{"formula": "BH3(ads) → BH2(ads) + H(ads) on Me-amd-precovered (2.5 nm⁻²) Ir(111)", "case": "1.61 nm² cell, Me-amd: N,N'-dimethylacetamidinate", "xc": "RPBE//rev-vdW-DF2", "remark": "not checked against measurements", "surface reaction energy ΔE, each adsorbate in its own cell [eV]": 0.35}